PBEsol+DMFT predicts that CsCl-type YRh has a largest long-lived d-shell local moment in the paramagnetic state of 0.061 μ_B, a maximum instantaneous local moment of a d shell of 1.175 μ_B and a m*/m_band of 1.084. PBEsol+DMFT predicts that a neutral Mn-on-Nb antisite defect in Nb₂Mn₃Ir (#194) (36 atoms per supercell) has a largest long-lived d-shell local moment in the paramagnetic state of 3.115 μ_B and a maximum instantaneous local moment of a d shell of 3.408 μ_B. PBEsol+DMFT gives Ga2MnWO8 (Cmmm) a largest long-lived d-shell local moment in the paramagnetic state of 2.963 μ_B and a maximum instantaneous local moment of a d shell of 3.162 μ_B. PBEsol+DMFT predicts that V₃CoGaSe₈ (#160) has a largest long-lived d-shell local moment in the paramagnetic state of 0.789 μ_B and a maximum instantaneous local moment of a d shell of 1.938 μ_B. PBEsol+DMFT gives MnAs₂F₁₂ (#2) a largest long-lived d-shell local moment in the paramagnetic state of 4.916 μ_B and a maximum instantaneous local moment of a d shell of 4.925 μ_B. PBEsol+DMFT gives a substitutional W impurity at the La site in T′-phase lanthanum cuprate (substitution level 1/10) a largest long-lived d-shell local moment in the paramagnetic state of 0.003 μ_B and a maximum instantaneous local moment of a d shell of 0.301 μ_B. PBEsol+DMFT gives a (110) surface slab of FeP₄ (iron tetraphosphide) (roughly 9 angstroms thick) a largest long-lived d-shell local moment in the paramagnetic state of 0.017 μ_B and a maximum instantaneous local moment of a d shell of 1.555 μ_B. PBEsol+DMFT predicts that a (101̄0) surface slab of RhPdAs (with a thickness of about 11 Å, orientation given in the ordered crystal's own axes) has a largest long-lived d-shell local moment in the paramagnetic state of 0.046 μ_B, a maximum instantaneous local moment of a d shell of 1.183 μ_B and a m*/m_band of 1.087.